Calculations on Ti0.49W0.33Zr0.18 glass with DFT-r2SCAN (remark: a learned potential made the glass; the density missed its lab check) yield a mean coordination by solid-angle shells of 12.500 and a mean bond length by solid-angle shells of 2.949 Å.
Calculations on Ni0.85W0.15 glass with DFT-r2SCAN (remark: a learned potential made the glass; the density missed its lab check) yield a mean coordination by solid-angle shells of 12.120 and a mean bond length by solid-angle shells of 2.511 Å.
With DFT-r2SCAN, we obtain for amorphous Co62B22Zr16 (remark: a learned potential made the glass; the density missed its lab check) a mean coordination by solid-angle shells of 11.780 and a mean bond length by solid-angle shells of 2.505 Å.
With DFT-r2SCAN, we obtain for Co0.45B0.27Y0.18Fe0.1 glass (remark: a learned potential made the glass; the density missed its lab check) a mean coordination by solid-angle shells of 11.350 and a mean bond length by solid-angle shells of 2.573 Å.
Calculations on Cu0.56Ca0.32B0.12 glass with DFT-r2SCAN (remark: a learned potential made the glass; the density missed its lab check) yield a mean coordination by solid-angle shells of 11.057 and a mean bond length by solid-angle shells of 2.886 Å.
With DFT-r2SCAN, we obtain for Co0.75B0.18Hf0.07 glass (remark: a learned potential made the glass; the density missed its lab check) a mean coordination by solid-angle shells of 12.180 and a mean bond length by solid-angle shells of 2.459 Å.
With DFT-r2SCAN, we obtain for Fe0.69Nb0.18B0.13 glass (remark: a learned potential made the glass; the density missed its lab check) a mean coordination by solid-angle shells of 12.290 and a mean bond length by solid-angle shells of 2.586 Å.
Calculations on Mo0.44B0.26Zn0.18Al0.12 glass with DFT-r2SCAN (remark: a learned potential made the glass; the density missed its lab check) yield a mean coordination by solid-angle shells of 11.550 and a mean bond length by solid-angle shells of 2.621 Å.